{"formula": "wurtzite MgSe", "sg": "P63mc", "xc": "GGA-PBEsol", "total energy with respect to the NiAs structure type [meV atom⁻¹]": 35.58}